Computed values

PBEsol on HSE06 geometries predicts that a defect pair of a Zr atom occupying an In lattice site and a missing In atom in bixbyite In₂O₃ (charge -1, spin 1/2, on the In site with 6 O at a mean 2.18 Å and the In site with 6 O at a mean 2.19 Å, about C1 symmetry, nucleus: In with 6 O at 2.06 to 2.30 Å, 2.3 Å from the atom with the most spin) (remark: this charge is never the stable one) has a ¹¹⁵In nuclear quadrupole coupling constant of 99.7 MHz and a Voronoi atomic spin population ρ of -0.005 electrons.